Simulation summary

Q: What does DFT-LDA give for In6Ga6Te2SSe9 (P31m) (remark: doubtful: it includes the strain energy of another functional's geometry)?
A: The In2Ga2SSe3–In2Ga2TeSe3 mixing energy (P3m1 endmembers as reference) is -5.465 meV per atom.